formula  symmetry  theory  remark  result
NbBi3O7  C2221, no. 20  MACE-MPA-0 (machine-learned potential)  without LO-TO splitting  maximum zone-center phonon frequency (no LO-TO splitting) 773 cm^-1
C20H16Br2  P-1, no. 2  r2SCAN+D3(BJ)+SOC  -  electron band mass 1.59 m_e